Calculated properties

BaAg4O3 in Pbcm; r2SCAN+rVV10; magnetic moment: 0.00 μB per atom
TiGeSi(131) in Cmcm, no. 63; r2SCAN meta-GGA; surface energy per unit area: 1.42 J/m²